First-principles data

Crystal & Space group & Case & Theory & Remark & Calculated direct gap E_g,dir [eV] & experimental value \\
\hline
phosphorus (P) & R-3m & external pressure of 6 GPa & HSE06+D3 & - & 1.770 & P (black phosphorus, orthorhombic, Cmce) at ambient pressure: band gap = 0.34 eV (direct, approximate) \\
Al5N2P2As & Imm2 & on the lattice of Ga5N2P2As & HSE06 & - & 2.204 & - \\
LuP2O4Cl & P4/mmm & - & r²SCAN+D3(BJ)-ATM & doubtful: the gap is so narrow that the bands may be crossed or inverted & 1.154 & - \\
AgScO2 & P63/mmc & +1% isotropic strain within the (0001) plane & GW (G0W0 from PBE) & - & 4.052 & - \\